First-principles data

Compound	Symmetry	System	Functional	Remark	Result
ionizing electron–CF3CHFCF3 collision producing CF3CHF + CF3⁺ + 2e in the gas phase	-	parent molecule: 1,1,1,2,3,3,3-heptafluoropropane	r²SCAN-D4//ωB97X-D3(BJ)	-	minimum energy thermochemically required for the reaction at 0 K 12.72 eV
a free-standing (110) film of 7 cation layers cut from zinc blende (F-43m) ZnO	-	indexed on a 4.5 × 4.5 × 4.5 Å cell, bare	r²SCAN+rVV10	not checked against measurements	magnitude of the in-plane relative cation–anion displacement in the middle of the slab 0.027 Å; unsigned cation–anion polar displacement along the film normal at mid-thickness 0.000 Å
hydroxylated monoclinic HfO2(-111), with 2.3 terminal OH and 2.3 bridging OH per nm²	-	reaction O-HfI3* + H2O → O-HfI2(OH)* + HI (co-reactant's ligand exchange; following O-H* + HfI4 → O-HfI3* + HI; the grafted Hf is bonded to two O and one OH of the surface), 1.31 nm² cell	transition-state theory on RPBE//r²SCAN+rVV10	r2SCAN+rVV10 missed its lab check on barriers; the barrier may be largely the molecule's release from another site; the products lie above the transition state	log10 of the reaction rate per free site in s⁻¹ from the gas at 1 Torr and 400 °C 0.3; log10 of the rate constant in s⁻¹ from the adsorbed state at 100 °C -2.6; log10 of the rate constant in s⁻¹ from the adsorbed state at 200 °C 0.8; log10 of the rate constant in s⁻¹ from the adsorbed state at 300 °C 3.1; log10 of the rate constant in s⁻¹ from the adsorbed state at 400 °C 4.7
ruthenium monoaluminide	Pm-3m, cubic	suspended (100)-oriented film, 0.75 nm in thickness,, 5 atomic layers, symmetric Al termination	RPBE on rescaled r²SCAN geometries	-	density of states at the Fermi level 0.199 states/(eV atom)
AbC BcA-stacked parallel SnSe2-on-ZrSe2 heterobilayer	-	stacking order: bottom → top, anions: uppercase, in-plane lattices: strained to match	rev-vdW-DF2	not checked against measurements	valence band edge E_v relative to the vacuum above the top surface -5.916 eV; E_CBM − E_vac (top side) -5.555 eV
diffusion of the Al self-interstitial along the coincidence interface of NiAl(110) with Ru(0001)	-	8:15 interface supercell, azimuthal rotation 30°, misfit strain of -0.2% and -2.2% taken up by Ru	r²SCAN	this method missed its lab check; an idealized interface; the defect's lowest form includes an antisite, and might come apart	ΔE_seg (reference: same defect in bulk NiAl, negative = segregation favored) -3.08 eV
gaseous Ga(SMe)3	-	name: tris(methanethiolato)gallium	r²SCAN-D4//ωB97X-D3(BJ)	not checked against measurements	vertical ionization potential 8.31 eV; IE_ad 8.35 eV; AEA 0.89 eV; negative-ion vertical detachment energy 2.06 eV
HfCp2Me2 adsorbed on amorphous Al2O3 with 7.2 OH per nm²	-	non-dissociative adsorption, θ = 0.90 nm⁻²	r²SCAN+rVV10	one small patch, and a learned potential made the glass; the surface is metastable, as it has a lower form	closest nonbonded H···H contact between adsorbate and surface 1.89 Å; largest Δd(Hf-C) on adsorption -0.017 Å
0°-aligned WS2/WS2 bilayer with both layers on AbA sites	-	at 4 GPa vertical pressure, sites listed from the bottom up, capitals for anions	r²SCAN+rVV10	not checked against measurements	generalized stacking fault energy (enthalpy) relative to AbA BcB 185.48 meV per unit cell; vertical separation between the closest atomic planes of neighboring layers 3.340 Å
bare AlN(10-10)	-	band of the symmetric C-H stretch of CH3 bonded to N (2 modes per cell) at the reacting site after the step SiMe3(NMe2) → SiMe3* + NMe2*, 0.9 nm² cell	PBEsol	the product may have lower forms	d_avg of the bonds involved in the stretching mode 1.115 Å
calcium difluoride	Fm-3m, cubic	CaF2-type, under pure shear stress on (111) along [11-2]	r²SCAN	-	minimum phonon frequency over q-points commensurate with a small supercell at a shear strain of 14% (excluding acoustic modes at Γ, imaginary given as negative) 1.90 THz
copper	Fm-3m, cubic	unsupported nanowire of diameter 0.61 nm with its axis along [100], made, 9 atoms per unit cell	r²SCAN	-	density of states at the Fermi level 0.586 states/(eV atom)
Pt5P2	C2/c, monoclinic	relaxed using the r2SCAN functional, b the shortest axis and a the longest	r²SCAN + Boltzmann transport with a constant mean free path	this method missed its lab check; a component's sign depends on the scattering that is assumed; the bands' parts of the mean Hall coefficient nearly cancel, so unequal scattering could change even its sign	orientation-averaged normal Hall coefficient at 295 K (low field, negative for n-type conduction) 0.598 ×10⁻¹⁰ m³/C
gas-phase dissociation GeCl3(StBu)⁻ → GeCl3⁻ + StBu	-	-	ωB97M-V//ωB97X-D3(BJ)	not checked against measurements	D(0 K) 0.76 eV
an isolated pair of neutral Y and Hf atoms	-	lowest electronic state found, spin-unrestricted	scalar-relativistic CCSD(T)	unlike r2SCAN's	net number of unpaired electrons at 1.6 Å 1; net number of unpaired electrons at 2.4 Å 1
MoI3 adsorbed on the Si-terminated (10-11) surface of hexagonal MoSi2	-	-	detailed balance with unit sticking on r²SCAN+rVV10//rev-vdW-DF2	the same calculation in rev-vdW-DF2 missed its lab check on binding energies; the surface itself rearranges; some starts fell apart, so it may be short-lived	log10(k_des/s⁻¹) at 200 °C -27.1; log10(k_des/s⁻¹) at 300 °C -19.1; log10(k_des/s⁻¹) at 400 °C -13.5
(101) surface of α-cristobalite SiO2 with a single-silanol density of 4.9 nm⁻²	-	N atom (in C6H19AlHfN3O2; bonded to 2 C and Hf; one of 3 alike) of the adsorbed product of the step Al-O-H* + Hf(NMe2)4 → Al-O-Hf(NMe2)3* + HNMe2 (earlier: AlMe3 monomer binds at O-H and loses Me as CH4, then H2O replaces the grafted group's Me with OH, releasing CH4 (twice)), surface coverage 0.61 nm⁻²	r²SCAN+rVV10	the product may have lower forms	interatomic distance between bonded N and C atoms 1.45 Å; interatomic distance between bonded N and Hf atoms 2.03 Å; vertical offset Δz from the highest non-H atom of the pre-adsorption surface 4.6 Å
amorphous InGaZnO4 (cooled at 270 K/ps)	-	O atom (bonded to 1 In, 1 Ga and 1 Zn; 2.53 Å from the defect) at an O vacancy holding two H (charge 0; as two H on metals; the missing O was bonded to 1 In, 1 Ga and 2 Zn; nearest metals Ga at 1.8 Å, Zn at 2.0 Å, In at 2.2 Å, Zn at 2.3 Å and In at 3.6 Å)	HSE06 on r²SCAN geometries	such values missed their lab check; a learned potential made the glass; the sign means little, as η is near 1	C_Q(¹⁷O) -4.61 MHz
anatase TiO2 with 3 Ga for Ti and 1 interstitial Ga in 16 formula units	-	lowest arrangement found, stress-free, space group P1, the ideal anatase cell's axes a ≤ b, single domain at 0 K and fixed strain	LDA	the same calculation in r2SCAN+rVV10 missed its lab check	large-signal permittivity along b over ±1 MV/cm 59.2; induced polarization ΔP_b at 1 MV/cm (E ∥ b, polarity with the weaker response) 5.15 μC/cm2; energy stored per unit volume in a 1 MV/cm field along the stiffer of the ±b directions 2.59 J/cm³; field-induced polarization at 1 MV/cm along b in the softer sense 5.16 μC/cm2; stored energy density at 1 MV/cm along the b axis for the softer field polarity 2.63 J/cm³
H at an interstitial site in amorphous In-Ga oxide (In:Ga = 2:1 at. ratio)	-	E_F − E_CBM = 0, Δμ = 0 with respect to ½H2	HSE06 (relaxed in HSE06)	a learned potential made the glass; not checked against measurements	sample-to-sample standard deviation of the lowest-energy-site formation energy, charge state +1 0.14 eV; standard deviation across samples of the formation energy at the most stable site in charge state -1 (hydride only for charge -1) 0.21 eV
W self-diffusion along the Σ3 (111)[1-10] symmetric tilt grain boundary in bcc W	-	-	RPBE	the same calculation in r2SCAN missed its lab check	vacancy formation energy E_v^f (W) 1.58 eV; E_f(W_i) 1.10 eV
an isolated pair of neutral Fe and Pd atoms	-	lowest electronic state found	scalar-relativistic r²SCAN	-	energy of the highest occupied orbital at an internuclear distance of 0.7 Å -4.30 eV; energy of the highest occupied orbital at an internuclear distance of 0.8 Å -4.40 eV; energy of the highest occupied orbital at an internuclear distance of 0.9 Å -4.46 eV; energy of the highest occupied orbital at an internuclear distance of 1 Å -4.39 eV; energy of the highest occupied orbital at an internuclear distance of 1.1 Å -4.16 eV; energy of the highest occupied orbital at an internuclear distance of 1.2 Å -4.05 eV
beta-trisilicon tetranitride	-	Al interstitial defect (Al_i), q = +3	PBEsol	-	on-site IFC of Al (softest axis) 4.4 eV/Å²; intermediate principal value of the onsite force-constant tensor Φ_ii of the aluminum atom 6.6 eV/Å²; on-site force constant of Al along the stiffest direction 6.6 eV/Å²
H2S adsorbed on the clean Nb(110) surface	-	coverage 0.81 per nm², reacted: split into S (on Nb) and 2 × H (on Nb), 2 S-H bonds opened	rev-vdW-DF2	the same calculation in r2SCAN+rVV10 missed its lab check; other products may be lower	reactive adsorption energy from the gas (negative if exothermic) -5.23 eV
two-atom system of uncharged V and Pb in free space	-	lowest-energy spin-unrestricted solution found	scalar-relativistic r²SCAN	-	expectation value of the total spin-squared operator S² at r = 0.3 Å 0.75; expectation value of the total spin-squared operator S² at r = 0.35 Å 0.75; expectation value of the total spin-squared operator S² at r = 0.4 Å 0.76; expectation value of the total spin-squared operator S² at r = 0.45 Å 0.76; expectation value of the total spin-squared operator S² at r = 0.5 Å 0.76; expectation value of the total spin-squared operator S² at r = 0.6 Å 0.76
conversion of surface-bound cyclo[C(C(CH2)2)CHCHC(CH3)CHCH] to cyclo[C(C(CH2)2)CCHC(CH3)CHCH] by O adatoms, with OH* as co-product, on Ru(10-15)	-	-	r²SCAN+rVV10//rev-vdW-DF2	not checked against measurements	reaction energy for separately adsorbed reactants and products 0.16 eV
diamond cubic elemental silicon	-	As–Pt defect pair (As_Si–Pt_Si), charge 0, spin 1/2, about Cs symmetry, nucleus: Pt with 3 Si at 2.31 to 2.33 Å and 1 As at 2.43 Å, part of the defect and with the most spin	r²SCAN on HSE06 geometries	transition-metal guests' couplings missed their lab check; the orbital term is left out, and may be large; in a test radical the isotropic part was over 25% off the all-electron value	anisotropic ¹⁹⁵Pt hyperfine coupling constant b (A∥ = a + 2b) 269 MHz
gaseous ScMe⁺	-	doublet, cation of: methylscandium	ωB97X-D3(BJ)	-	Hirshfeld atomic charge of Sc 1.14 e; total Hirshfeld charge of the methyl group -0.14 e; Hirshfeld spin density on Sc 1.00; Hirshfeld spin population ρ_s(CH₃) 0.00
freestanding (100)-oriented brookite (Pbca) TiO2 film 6 cation layers thick	-	clean surfaces, biaxial strain ε = +2%, indices of the 9.2 × 5.4 × 5.1 Å bulk cell	r²SCAN+rVV10	not checked against measurements; these methods wrongly put other TiO2 phases below rutile	energy relative to the bulk rutile (P42/mnm) phase without strain 369.5 meV per cation; energy of the equally strained crystal that it was cut from relative to the bulk rutile (P42/mnm) phase without strain 7 meV per cation
a-In-Zn-O (cation ratio In:Zn = 1:3)	-	O atom (bonded to 2 In and 1 Zn; to 2 In and 2 Zn without the defect; 3.44 Å from the defect) at interstitial H (charge -1; as a hydroxyl; nearest metals Zn at 2.2 Å, Zn at 2.4 Å, Zn at 2.4 Å, In at 2.6 Å and Zn at 2.7 Å)	r²SCAN	not checked against measurements; a learned potential made the glass; it may ionize in a larger cell; metals trap two of the electrons, and in HSE06 such forms are almost never as stable as charge +1; includes a lasting rearrangement of the glass; without the cell's charged background, about 0.2 eV higher per unit of positive charge; with the core hole its sign may differ	initial-state chemical shift of the O 1s binding energy from its mean in the defect-free film -0.43 eV; O 1s BE shift (initial state only, same atom, defective minus pristine) -0.60 eV
one cadmium atom on free-standing graphene with a double vacancy whose 4 edge atoms are replaced by oxygen	-	-	HSE06+rVV10 on r²SCAN+rVV10 geometries	the same calculation in r2SCAN+rVV10 missed its lab check	E_b at the lowest-energy site, relative to the free atom (positive = bound) 0.17 eV; energy at the penetration transition state, referenced to the free atom 2.92 eV; most favourable site energy, adatom on the perfect sheet taken as zero 0.00 eV; energy relative to an adatom on the pristine sheet at the transition state for passing through 3.10 eV
BOC(CF3)(CHC(CF3)(O)) on the (211) surface of rhodium	-	-	rev-vdW-DF2	this method missed its lab check	formation energy against BH3(g), H2O(g), CH4(g), HF(g) and H2(g) 5.28 eV